Computed values

- Cd5S3Se2 (100) surface (#71), 5.8 Å film: r²SCAN near-Fermi-level density of states (DOS, window half-width ≈ 0.2 eV) 0.229 states/eV per atom
- Ge4Si9C (#8): r²SCAN bulk modulus B 95 GPa
- alpha′-InAg3: HSE03 (remark: doubtful) near-Fermi-level density of states (DOS, window half-width ≈ 0.4 eV) 0.298 states/eV per atom
- HfZr2TiSe8 (C2/m): rev-vdW-DF2 formation enthalpy -1.28 eV per atom
- Bi2CdK4 (#166), neutral bismuth vacancy (V_{Bi}), 28-atom cell, from the pure elements: LDA (remark: doubtful: it includes the strain energy of another functional's geometry) E_form 1.89 eV
- SnAg2Te3 (#9), neutral tin vacancy (V_{Sn}), 36-atom cell, from the pure elements: LDA (remark: doubtful: it includes the strain energy of another functional's geometry) E_form 2.24 eV
- ScLuCl4Br2 (#5): SCAN (remark: doubtful: it includes the strain energy of another functional's geometry) energy of mixing ΔE_mix (reference states: ScCl2Br and LuCl2Br, both in space group C2/m) 1.108 meV/atom
- PtCaSi (#198): rMS-RPBEl computed energy band gap 0.00 eV
- BaCd2 (Imma), (110) surface, 4.4 Å film: r²SCAN workfunction 2.54 eV
- CeYbSe3 (100) surface (#63), 6.0 Å film: GGA-PBEsol ionisation energy 4.82 eV
- Ga2YLa (#123), neutral yttrium on the gallium site (Y_{Ga}), 32-atom cell: r²SCAN near-Fermi-level density of states (DOS, window half-width ≈ 0.4 eV) 0.664 states/eV per atom
- Zn2Cd5Se3Te4 (#1), aluminum replacing cadmium (Al_{Cd}) (site 5 of 5), 1 in 10: HSE06 energy of substitution 0.93 eV
- GaPt8 (100) surface (#139), 8.3 Å film: HSE06 (remark: doubtful: it includes the strain energy of another functional's geometry) surface formation energy 2.12 J m⁻²
- Al2RuTi (#216), neutral aluminum vacancy (V_{Al}) (next to 4 Al and 4 Ti), 32-atom cell, from the pure elements: r²SCAN (remark: doubtful) E_form 1.35 eV
- chalcopyrite copper aluminum disulfide (#122), chromium replacing copper (Cr_{Cu}), 1 in 10: LDA computed largest energy gap near the Fermi level 0.588 eV, computed energy separation between the highest filled and lowest empty states 0.588 eV [measured: undoped CuAlS2 (chalcopyrite, I-42d): band gap 3.49 eV (300 K, direct, electroreflectance)]
- L21 AlCu2Ti, gallium replacing aluminum (Ga_{Al}), 1 in 8: r²SCAN energy of substitution 0.28 eV
- MgNi2Al (Fm-3m), (110) surface, 8.3 Å film: r²SCAN workfunction 4.36 eV
- Ca2LaCu (P4mm), (110) surface, 5.1 Å film: LDA near-Fermi-level density of states (DOS, window half-width ≈ 0.2 eV) 0.993 states/eV per atom
- Sc3Cu2Al (P4/mmm), neutral Al-on-Cu antisite, 24-atom cell, from the pure elements: GGA-PBEsol E_form -0.24 eV
- Pt2V2SSe7 (#6): PBEsol+DMFT largest paramagnetic-state d-shell local moment at long times 1.050 μB, largest unscreened (instantaneous) d-shell local moment 1.998 μB
- NiCuK2F6 (#139), lead replacing copper (Pb_{Cu}), 1 in 4: optB88-vdW total spin moment per cell 5 μB, maximum spin magnetic moment on a single atom 1.471 μB
- PtTeS4 (P-1): r2SCAN+rVV10 modulus of rigidity (Hill average) 19.33 GPa, Young's modulus E in the Hill approximation 49.51 GPa, Hill-averaged Poisson ratio 0.280
- Ga2CuSc2 (#12): HSE06 (remark: doubtful: it includes the strain energy of another functional's geometry) formation enthalpy -0.60 eV per atom
- cubic AlPt3, manganese replacing platinum (Mn_{Pt}), 1 in 24: optPBE-vdW (remark: doubtful: it includes the strain energy of another functional's geometry) energy of substitution -0.35 eV